Calculations on F6 Rh1 Zn1 (R-3) with DFT-r2SCAN yield a hole mass (in the ab plane) of 8.3 m_e and a hole mass (along c) of 17 m_e.
Calculations on O1 Po1 Rb4 (Cmcm) with r2SCAN+rVV10 yield a mean Bader charge (Rb) of 0.74 e, a mean Bader charge (Po) of -1.46 e and a mean Bader charge (O) of -1.49 e.